DFT results

crystal, space group, case, theory, remark, result
amorphous In2O3 (a-In2O3), -, "O atom (of a hydroxyl; neighbours In at 2.09 Å (which has 5 O), In at 2.40 Å (4 O), In at 2.49 Å (6 O); H at 0.982 Å; 0.98 Å from the defect) at interstitial H (charge -1; as a hydroxyl; nearest metals In at 2.7 Å, In at 2.8 Å, In at 2.9 Å, In at 3.0 Å and In at 3.1 Å)", DFT (r2SCAN), "not checked against measurements; a learned potential made the glass; it may ionize in a larger cell; metals trap two of the electrons, and in HSE06 such forms are almost never as stable as charge +1; without the cell's charged background, about 0.2 eV higher per unit of positive charge; with the core hole its sign may differ", initial-state O 1s binding-energy shift (relative to its element's mean in the defect-free film) 0.60 eV; initial-state O 1s binding-energy shift (relative to the same atom without the defect) 0.61 eV
Sb + O⁻ dissociation channel of gas-phase SbO⁻, -, -, ωB97M-V//ωB97X-D3(BJ), not checked against measurements, dissociation energy at 0 K 4.15 eV
Al, Fm-3m, "substitutional Mn-Mn pair on Al sites, supercell of 108 sites, antiferromagnetically aligned pair, relaxed distance 4.87 Å, unrelaxed 4.88 Å, 2 shared host neighbours", DFT (r2SCAN), this method missed its lab check on indium's pairs in Cu and Ag; may not be converged with the k-mesh, binding energy (positive if they attract) 0.051 eV
gas-phase MoO2Cl fragmenting into MoOCl and atomic oxygen, -, -, B2GP-PLYP-D3(BJ)//ωB97X-D3(BJ), not checked against measurements, bond dissociation energy at 0 K 6.49 eV
bare m-HfO2(001) surface, -, "C atom (bonded to H and 2 C) of intact adsorbed acetylacetone (enol), areal coverage of 0.95 per square nanometer", PBEsol ΔSCF on r2SCAN+rVV10 geometries, "its lab check passed, but had no case like this; the surface is metastable, as it has a lower form; at best metastable, as a reacted form is lower; a bond of the surface opens", "core-level C 1s binding energy (from the vacuum level of the adsorbate-free surface, calibrated to one measured line) 289.53 eV"
gaseous C2HCl3, -, name: trichloroethylene, ωB97X-D3(BJ), -, zero-point energy 0.692 eV; lowest harmonic wavenumber 174 cm-1; highest harmonic wavenumber 3256 cm-1
the reaction CH2C(CH)O* + O* → CH2C(C)O* + OH* on Ru(10-11), -, -, rev-vdW-DF2, this method missed its lab check, activation barrier from the separately adsorbed reactants 1.36 eV
In adatom on free-standing monolayer phosphorene, -, -, rev-vdW-DF2, depends on the cell's size; a carrier spreads over the cell; not checked against measurements, formation energy when neutral (from solid In) 0.53 eV
"polar orthorhombic ZrO2 (No. 29) with La on 6.25% of cation sites, filling adjacent cation planes perpendicular to the b axis one after another, and compensating vacancies on 1.56% of O sites", -, "cell and ions relaxed to zero stress, Zr30La2O63 cell, single-domain state, 1 along the long axis, 3 along P measured from the fluorite phase", r2SCAN+rVV10, not checked against measurements, piezoelectric constant e33 -1.86 C/m²; piezoelectric constant e31 -1.84 C/m²; piezoelectric constant e32 -1.78 C/m²; piezoelectric constant e15 -0.37 C/m²; piezoelectric constant e24 0.70 C/m²
Pt, Fm-3m, "free-standing (100) slab, 1.18 nm thick,, 6 monolayers", DFT (PBEsol), this method missed its lab check on elements' work functions, work function 5.80 eV
gaseous Os(OH)4⁻, -, "quartet, anion of: tetrahydroxoosmium", PBE0-D3(BJ)//ωB97X-D3(BJ), "the doublet is spin-contaminated, so the true gap may differ much", electronic energy of the doublet relative to the quartet 0.53 eV
"amorphous mixed oxide of indium, gallium and zinc in the atomic proportions 1:4:1", -, "O atom (neighbours Ga at 1.88 Å (which has 4 O), Ga at 1.88 Å (4 O), In at 2.16 Å (5 O); 2.19 Å from the defect) at an O vacancy (charge +1; the missing O was bonded to 1 In and 2 Ga; nearest metals Ga at 1.8 Å, Ga at 1.9 Å, In at 2.2 Å, Ga at 3.0 Å and Ga at 3.2 Å)", DFT (r2SCAN), not checked against measurements; a learned potential made the glass; this form is never the stable one in HSE06, isotropic ¹⁷O hyperfine coupling -68.0 MHz; principal ¹⁷O hyperfine value (smallest in size) -48.0 MHz; principal ¹⁷O hyperfine value (middle in size) -49.0 MHz; principal ¹⁷O hyperfine value (largest in size) -107 MHz